DFT results

Crystal, Space group, System, Theory, Remark, Result
Pt₅Ag, No. 123, -, DFT (PBEsol), -, volume 15.3 Å³ per atom
In5AlP4As2, P3m1, "+2.4% biaxial strain in the (0001) plane, other dimensions held", GFN1-xTB (tight binding), -, lowest optical phonon at the zone centre (negative if imaginary) 26.37 cm⁻¹
NaFeO₃, No. 148, -, HSE06 hybrid DFT, -, volume 11.0 Å³ per atom
HfPtS₂Se₂, No. 164, -, r2SCAN+D3(BJ), -, formation energy -1.16 eV per atom
In₃Al₃Sb₂As₄, No. 156, "-3% (11-20) biaxial strain, out-of-plane dimension fixed", MACE-MPA-0 (machine-learned potential), -, "energy relative to the unstrained cell 22.12 meV/atom; mean in-plane stress, positive in tension -4.452 GPa"
Zr₂SiGeO₈, No. 119, -, SevenNet-0 (machine-learned potential), without LO-TO splitting, highest zone-center phonon 924 cm⁻¹
HfW2N, Cmmm, -, DFT-LDA, -, volume 14.0 Å³ per atom
GaAlP₂, No. 156, -, r2SCAN meta-GGA, without LO-TO splitting, highest zone-center phonon 442 cm⁻¹